Computed values

Crystal; Symmetry; Case; Method; Remark; Interaction energy of the pair (negative for attraction) [eV]
LaY5Ta2O14; #1; close pair; DFT-PBEsol; doubtful: the reference from which the result counts may be unsound; 0.584
Mg3Pb12Te2S10Se3; #8; middle pair; r2SCAN+SOC; doubtful: it includes the strain energy of another functional's geometry; -0.064